Within r2SCAN meta-GGA, a (110)-oriented surface of In2Ti2O7 (C2/m) (terminated by O over O and In, from the bulk band edges) is found to have a conduction band minimum below the vacuum level of 4.0 eV.